Computed values

compound, system, theory, remark, result
iron adatom on niobium (110), -, transition-state theory on r2SCAN+rVV10, this method missed its lab check on barriers; functionals disagree on its spin, "surface-diffusion hop rate per path, lowest-barrier direction, 25 °C 2.6e+07 s⁻¹; surface-diffusion hop rate per path, lowest-barrier direction, 100 °C 2.4e+08 s⁻¹; surface-diffusion hop rate per path, lowest-barrier direction, 250 °C 3.1e+09 s⁻¹; surface-diffusion hop rate per path, lowest-barrier direction, 400 °C 1.3e+10 s⁻¹"
clean TiN(100), "one impact of a neutral 5 eV F atom, incidence angle 0° from the normal, aimed 0.1 Å from the highest Ti, line passing an Ti (depth 0.2 Å) at 0.10 Å and an N (depth 2.2 Å) at 0.10 Å, 0 K, depths below the host's topmost atom, negative if above", r2SCAN molecular dynamics, "the total energy wasn't well conserved; one trajectory, not a mean", potential energy gained by the system at time 77.3 fs 1.91 eV; potential energy gained by the system at time 119.4 fs 2.12 eV
interstitial H in non-crystalline In-Hf oxide of metal ratio In:Hf = 5:1, site-averaged, r2SCAN, a learned potential made the glass; not checked against measurements; the RPA puts such levels lower in energy, (+1/-1) transition level below the conduction band minimum (only hydride configurations counted for charge -1) -1.02 eV
beta-Ga2O3, "Rh atom occupying a Ga lattice site (Rh_Ga), charge +2, spin 1, on the Ga site with 6 O at a mean 2.00 Å, about Cs symmetry, nucleus: O with 3 Ga at 1.92 to 2.10 Å and 1 Rh at 2.01 Å, 2.01 Å from the atom with the most spin, mean of 2 alike", DD-PBE0 on HSE06 geometries, -, Fermi contact hyperfine coupling a_iso of ¹⁷O 0.34 MHz; uniaxial hyperfine constant b of the oxygen-17 nucleus (A∥ = a + 2b) -2.68 MHz; ¹⁷O NQCC -4.06 MHz; Voronoi spin population of the atom 0.011 electrons